DFT results

We ran PBEsol on RhTa4Zr [P4/mmm] and found that its atomic volume is 17.5 Å³ per atom.
We ran r2SCAN on MgHg3S2Te2 [Pm] (-0.8% biaxial strain in the (001) plane) and found that its lattice parameter along the a axis is 7.132 Å, its unit-cell parameter b is 4.372 Å, its cell length c is 7.618 Å, its ρ_calc is 6.609 g/cm^3, its mean nearest-neighbour distance is 2.580 Å and its shortest bond length from Mg to its first coordination sphere is 2.429 Å.
When BaPd4O8 [R-3m] (on the lattice of BaNi4O8) is calculated with HSE06 (remark: doubtful: a missing or small moment may come from starting with too little spin, or none), the computed bandgap energy is 0.00 eV.
When hcp indium metal is calculated with PBEsol, the frequency of the lowest Γ-point optical mode (negative values denote imaginary frequencies) is 37.14 cm-1.
When Br6IrLiRb2 [P-3m1] is calculated with TM (remark: doubtful), the harmonic average of the effective mass of holes over crystal directions is 2.011 mₑ.
We ran AM05 on AsB2Bi3In2 [C2] and found that its density of states within about 0.2 eV of the Fermi energy is 0.048 states/eV per atom.
When AlIn3P3Sb [Pm] (+2.4% uniaxial strain along [100], other dimensions held) is calculated with PBEsol (remark: without LO-TO splitting), the highest phonon wavenumber at q = 0 (without LO–TO splitting) is 401 cm-1.
When MgGa [P-6m2] is calculated with vdW-DF3-opt1, the density of states within about 0.2 eV of the Fermi energy is 0.363 states/eV per atom and the avg. Fermi velocity vF is 12.15 10⁵ m/s.
When Ge2YZn2 [P-3m1] is calculated with r2SCAN, the ρ_calc is 6.023 g/cm^3, the mean nearest-neighbour distance is 2.592 Å, the lattice parameter along the a axis is 4.155 Å, the cell length c is 6.728 Å and the mean Zn-site bond distance (CN = 4) is 2.524 Å.
When Al3In4P4Sb3 [R3m] is calculated with PBEsol, the atomic volume is 26.9 Å³ per atom.
We ran BEEF-vdW on Na2CaCl4 [Cmmm] and found that its computed bandgap energy is 5.42 eV.
We ran PBEsol on Cu3C [R-3c] (on the lattice of Ni3C) and found that its density of states within about 0.4 eV of the Fermi energy is 0.497 states/eV per atom.